Simulation summary

optB88-vdW on rev-vdW-DF2 geometries predicts that an ordered monolayer of the amine C6H7N (R-NH2 → RNH2*, R = phenyl) on pristine (0001) facet of Ti (surface density 3.37 molecules per nm², 1 in each cell) (remark: not checked against measurements; r2SCAN+rVV10's magnetism here may be an artefact; a ring has leant over, and binds through its carbons; without spin, though the layer may be magnetic) has a reaction energy per molecule (from the uncoated surface and the gas, negative if favourable) of -2.96 eV.

ωB97M-V//ωB97X-D3(BJ) gives the gas-phase dissociation GeMe3(dmp)⁺ (rearranged) → GeMe3⁺ + dmp (dmp: 3-dimethylaminopropyl) (remark: not checked against measurements) a dissociation energy at 0 K of 2.33 eV.

HISS gives a vacancy of O in wurtzite BeO in P63mc (net spin 0 μB at charge -2 and 1 μB at charge -3) (remark: a lower electronic state was found; one charge is never the lowest (negative U); such values missed their lab check) a relaxation energy (charge -2, from the geometry of charge -3) of 2.36 eV and a relaxation energy (charge -3, from the geometry of charge -2) of 1.48 eV.

r2SCAN ΔSCF predicts that an O atom (neighbours In at 2.06 Å (which has 5 O), In at 2.07 Å (6 O), In at 2.14 Å (6 O)) in amorphous mixed oxide of indium, gallium and zinc in the atomic proportions 3:2:1 (non-defective cell, melt-quench realization 5) (remark: not checked against measurements; a learned potential made the glass) has a core-level O 1s binding-energy shift (relative to its element's mean in the defect-free film) of -0.69 eV.